the reaction Pt(CH3)3(Cp)* → Pt(CH3)2(Cp)* + CH3* on Si-terminated PtSi(011) (axes b < a < c) precovered with 5.7 Cl per nm², 1.58 nm² cell by harmonic transition-state theory on r²SCAN+rVV10//rev-vdW-DF2 (remark: the same calculation in rev-vdW-DF2 missed its lab check on clean surfaces' barriers; the surface itself rearranges; may be too fast, as any rise to the separated fragments isn't counted) -> log10 of the forward rate constant in s⁻¹ (200 °C) 0.1, log10 of the forward rate constant in s⁻¹ (300 °C) 2.1, log10 of the forward rate constant in s⁻¹ (400 °C) 3.5, log10 of the reaction probability per collision from the gas (300 °C, if the layer doesn't block it) -11.8
MoI$_{4}$(a) → MoI$_{3}$(a) + I(a) on the Mo(110) surface with a preadsorbed oxygen density of 10.7 atoms/nm², cell cross-section 1.12 nm^2 by harmonic transition-state theory on rev-vdW-DF2 (remark: this method missed its lab check on clean surfaces' barriers; the layer rearranges into a higher form than its reference, and a lower one may exist; it may split as it lands; the layer has a lower arrangement that the search missed; the saddle has no imaginary mode on a rigid slab; may be too fast, as any rise to the separated fragments isn't counted) -> log10 of the forward rate constant in s⁻¹ (200 °C) 3.0, log10 of the forward rate constant in s⁻¹ (300 °C) 4.7, log10 of the forward rate constant in s⁻¹ (400 °C) 5.9
AlH(CH$_{3}$)$_{2}$Cl* + RuCl(CO)$_{3}$* → Al(CH$_{3}$)$_{2}$Cl* + RuHCl(CO)$_{3}$* step on the (110) surface of RuAl with mixed Al/Ru termination by harmonic transition-state theory on RPBE//rev-vdW-DF2 (remark: the path's real top is probably higher; only an estimate, as no saddle converged) -> log10 of the forward rate constant in s⁻¹ (200 °C, per site at unit coverages) 0.1, log10 of the forward rate constant in s⁻¹ (300 °C, per site at unit coverages) 2.6, log10 of the forward rate constant in s⁻¹ (400 °C, per site at unit coverages) 4.3, log10 of the backward rate constant in s⁻¹ (300 °C, per site at unit coverages) 2.4
ZrF$_{4}$* + H* → ZrF$_{3}$* + HF* step on the Si-terminated ZrSi$_{2}$ (021) surface (cell axes ordered c < a < b) by harmonic transition-state theory on RPBE//rev-vdW-DF2 (remark: the path's real top is probably higher; only an estimate, as no saddle converged) -> log10 of the forward rate constant in s⁻¹ (200 °C, per site at unit coverages) -3.0, log10 of the forward rate constant in s⁻¹ (300 °C, per site at unit coverages) 0.1, log10 of the forward rate constant in s⁻¹ (400 °C, per site at unit coverages) 2.3, log10 of the backward rate constant in s⁻¹ (300 °C, per site at unit coverages) 9.5
reaction Ir(CH2CHCHCH2)(Cp)* + O* → Ir(CH2CHCCH2)(Cp)* + OH* on Ir(211) by harmonic transition-state theory on r²SCAN+rVV10//rev-vdW-DF2 (remark: the same calculation in rev-vdW-DF2 missed its lab check on barriers; the barrier may be far too high, as the path may not begin at the reactant's lowest pose) -> log10 of the forward rate constant in s⁻¹ (200 °C, per site at unit coverages) -5.4, log10 of the forward rate constant in s⁻¹ (300 °C, per site at unit coverages) -2.2, log10 of the forward rate constant in s⁻¹ (400 °C, per site at unit coverages) 0.0, log10 of the backward rate constant in s⁻¹ (300 °C, per site at unit coverages) -11.3
C–F bond scission in CF* to give C* and F* on Ru(0001) at a precoverage of 5.9 N/nm², cell cross-section 1.02 nm^2 by harmonic transition-state theory on optB88-vdW//rev-vdW-DF2 (remark: the same calculation in rev-vdW-DF2 missed its lab check on clean surfaces' barriers) -> log10 of the forward rate constant in s⁻¹ (200 °C) -3.1, log10 of the forward rate constant in s⁻¹ (300 °C) -0.3, log10 of the forward rate constant in s⁻¹ (400 °C) 1.6, log10 of the backward rate constant in s⁻¹ (300 °C, per site at unit coverages) 2.9
dissociation of adsorbed NbI$_{5}$ into NbI$_{4}$* and I* on Si-terminated NbSi$_{2}$(10-12) bearing 3.3 N(CH$_{3}$)$_{2}$ per nm², cell cross-section 1.53 nm^2 by harmonic transition-state theory on r²SCAN+rVV10//rev-vdW-DF2 (remark: the same calculation in rev-vdW-DF2 missed its lab check on clean surfaces' barriers; the barrier may be too high, as the path starts above the reactants' lowest state; the saddle has no imaginary mode on a rigid slab; the surface itself rearranges; the layer rearranges into a higher form than its reference, and a lower one may exist; the search may have missed a lower arrangement of the layer; may be too fast, as any rise to the separated fragments isn't counted) -> log10 of the forward rate constant in s⁻¹ (200 °C) 3.5, log10 of the forward rate constant in s⁻¹ (300 °C) 5.0, log10 of the forward rate constant in s⁻¹ (400 °C) 6.1, log10 of the reaction probability per collision from the gas (300 °C, if the layer doesn't block it) 0.0
the reaction CH3OH* → CH3* + OH* on Rh(111) precovered with 11.9 F per nm², 1.01 nm² cell by harmonic transition-state theory on RPBE//rev-vdW-DF2 -> log10 of the forward rate constant in s⁻¹ (200 °C) -19.5, log10 of the forward rate constant in s⁻¹ (300 °C) -13.8, log10 of the forward rate constant in s⁻¹ (400 °C) -9.7, log10 of the backward rate constant in s⁻¹ (300 °C, per site at unit coverages) -1.5, log10 of the reaction probability per collision from the gas (300 °C, if the layer doesn't block it) -27.5
conversion of adsorbed HfF$_{4}$ and adsorbed hydrogen into adsorbed HfF$_{3}$ and adsorbed HF on Hf/N-terminated HfN(100) by harmonic transition-state theory on optB88-vdW//rev-vdW-DF2 (remark: the same calculation in rev-vdW-DF2 missed its lab check on barriers; a lower path, on which other bonds change too, may exist; freeing the products takes more than this barrier; a lower minimum lies just before the saddle; only an estimate, as no saddle converged; a reactant or product has no intact minimum) -> log10 of the forward rate constant in s⁻¹ (200 °C, per site at unit coverages) -17.0, log10 of the forward rate constant in s⁻¹ (300 °C, per site at unit coverages) -11.6, log10 of the forward rate constant in s⁻¹ (400 °C, per site at unit coverages) -7.8
Al(CH$_{3}$)$_{2}$Cl* dissociation to Al(CH$_{3}$)Cl* + CH$_{3}$* on the Al termination of θ-CuAl$_{2}$(001) at a precoverage of 6.8 I atoms nm⁻², cell cross-section 1.46 nm^2 by harmonic transition-state theory on optB88-vdW//rev-vdW-DF2 (remark: the same calculation in rev-vdW-DF2 missed its lab check on clean surfaces' barriers; the saddle has no imaginary mode on a rigid slab; the surface itself rearranges; the layer rearranges into a higher form than its reference, and a lower one may exist; may be too fast, as any rise to the separated fragments isn't counted) -> log10 of the forward rate constant in s⁻¹ (200 °C) -3.8, log10 of the forward rate constant in s⁻¹ (300 °C) -1.3, log10 of the forward rate constant in s⁻¹ (400 °C) 0.5, log10 of the reaction probability per collision from the gas (300 °C, if the layer doesn't block it) -12.5
reaction WH2Cp2* + H* → WHCp2* + H2* on W(110) by harmonic transition-state theory on rev-vdW-DF2 (remark: this method missed its lab check on barriers; an adsorbate's ring lies on the surface, and has nearly left its metal; the barrier may be far too high, as the path may not begin at the reactant's lowest pose) -> log10 of the forward rate constant in s⁻¹ (200 °C, per site at unit coverages) -5.8, log10 of the forward rate constant in s⁻¹ (300 °C, per site at unit coverages) -2.3, log10 of the forward rate constant in s⁻¹ (400 °C, per site at unit coverages) 0.1, log10 of the backward rate constant in s⁻¹ (300 °C, per site at unit coverages) 4.0
breakdown of CHC(C)NCCHN already adsorbed on Co/Si-terminated CoSi$_{2}$(110) into CHC(C)N* and CCHN* by harmonic transition-state theory on rev-vdW-DF2 (remark: this method missed its lab check on barriers) -> log10 of the forward rate constant in s⁻¹ (200 °C) 5.1, log10 of the forward rate constant in s⁻¹ (300 °C) 6.5, log10 of the forward rate constant in s⁻¹ (400 °C) 7.5, log10 of the backward rate constant in s⁻¹ (300 °C, per site at unit coverages) -2.8
CH$_{3}$C(CH$_{3}$)NC(CH$_{2}$)NCH(CH$_{2}$)CH$_{2}$(ads) → CH$_{3}$C(CH$_{2}$)NC(CH$_{2}$)NCH(CH$_{2}$)CH$_{2}$(ads) + H(ads) on NiSi(010) (Ni/Si termination, b < a < c) by harmonic transition-state theory on optB88-vdW//rev-vdW-DF2 (remark: the same calculation in rev-vdW-DF2 missed its lab check on barriers) -> log10 of the forward rate constant in s⁻¹ (200 °C) 8.8, log10 of the forward rate constant in s⁻¹ (300 °C) 9.7, log10 of the forward rate constant in s⁻¹ (400 °C) 10.4, log10 of the backward rate constant in s⁻¹ (300 °C, per site at unit coverages) 2.0
reaction Cu(acac)* → Cu* + acac* on Al/Cu-terminated η2-CuAl(001) (axes b < c < a), acac: acetylacetonate by harmonic transition-state theory on rev-vdW-DF2 (remark: this method missed its lab check on barriers) -> log10 of the forward rate constant in s⁻¹ (200 °C) 7.9, log10 of the forward rate constant in s⁻¹ (300 °C) 9.1, log10 of the forward rate constant in s⁻¹ (400 °C) 9.9, log10 of the backward rate constant in s⁻¹ (300 °C, per site at unit coverages) 8.1
formation of N(CH$_{3}$)$_{2}$* and H* from adsorbed HN(CH$_{3}$)$_{2}$ on (010)-oriented ScSi with Sc/Si surface termination (Miller indices for c < a < b) by harmonic transition-state theory on rev-vdW-DF2 (remark: this method missed its lab check on barriers) -> log10 of the forward rate constant in s⁻¹ (200 °C) 5.0, log10 of the forward rate constant in s⁻¹ (300 °C) 6.3, log10 of the forward rate constant in s⁻¹ (400 °C) 7.3, log10 of the backward rate constant in s⁻¹ (300 °C, per site at unit coverages) 1.8, log10 of the reaction probability per collision from the gas (300 °C) -0.5
the reaction MoF5* + Si* → MoF4* + SiF* on Si-terminated Mo5Si3(110) by harmonic transition-state theory on optB88-vdW//rev-vdW-DF2 (remark: the same calculation in rev-vdW-DF2 missed its lab check on barriers; a much lower path may exist) -> log10 of the forward rate constant in s⁻¹ (200 °C, per site at unit coverages) 1.0, log10 of the forward rate constant in s⁻¹ (300 °C, per site at unit coverages) 3.2, log10 of the forward rate constant in s⁻¹ (400 °C, per site at unit coverages) 4.8, log10 of the backward rate constant in s⁻¹ (300 °C, per site at unit coverages) -3.8